Simulation summary

MoAs₂Te₂ (space group P3m1)
functional: r2SCAN+D4
electron DOS mass: 2.38 m0
minimum interband spacing to the next-higher band over near-edge electron states: 0.49 eV
lightest principal electron mass: 0.59 m0
largest principal value of the conduction-band effective mass tensor: 15.94 m0
splitting between the lowest and next conduction bands at the conduction band minimum: 0.69 eV
DOS effective mass md* for holes: 1.92 m0

NiCr₂Se₂S₂ (space group C2/m)
functional: r2SCAN meta-GGA
electron DOS mass: 1.29 m0
lightest principal electron mass: 0.96 m0
largest principal value of the conduction-band effective mass tensor: 2.47 m0
splitting between the lowest and next conduction bands at the conduction band minimum: 0.38 eV
DOS effective mass md* for holes: 0.97 m0
lowest hole effective mass in any crystal direction: 0.61 m0